- gallium nitride, defect pair of substitutional As on the N site and substitutional Mn on the Ga site, charge +2, spin 1, about C3v symmetry, nucleus: Ga with 4 N at 1.93 to 2.03 Å, 3.26 Å from the atom with the most spin, mean of 6 alike: HSE06 ⁶⁹Ga quadrupolar coupling constant C_Q 27.0 MHz, asymmetry parameter of the electric-field-gradient (EFG) tensor 0.21, net unpaired spin inside the atomic Voronoi polyhedron 0.006 electrons, net s-electron spin within the atom's projector augmented-wave sphere 0.003 electrons, PAW-sphere p spin population of the atom 0.004 electrons, atomic d spin population ρ_d (PAW sphere) -0.001 electrons
- monoclinic gallium oxide, defect pair of substitutional C on the O site and substitutional Fe on the Ga site, charge +1, spin 2, on the Ga site with 6 O at a mean 2.00 Å and the O site with 3 Ga at a mean 1.87 Å, about Cs symmetry, nucleus: Ga with 6 O at 1.93 to 2.08 Å, 3.08 Å from the atom with the most spin, mean of 2 alike: PBEsol on HSE06 geometries (remark: may be spin-contaminated) ⁶⁹Ga quadrupolar coupling constant C_Q 11.2 MHz, net unpaired spin inside the atomic Voronoi polyhedron 0.006 electrons
- α-alumina [R3̄c], defect pair of substitutional Ga on the Al site and substitutional Ga on the Al site, charge +1, spin 1/2, about C1 symmetry, nucleus: Ga with 5 O at 1.84 to 2.04 Å, part of the defect, 2.39 Å from the atom with the most spin: DD-PBE0 on HSE06 geometries ⁶⁹Ga quadrupolar coupling constant C_Q 24.2 MHz, net unpaired spin inside the atomic Voronoi polyhedron 0.000 electrons